DFT results

When monoclinic Al6N4AsP (#8) is calculated with MACE-MPA-0 (machine-learned potential), the compression modulus is 145 GPa.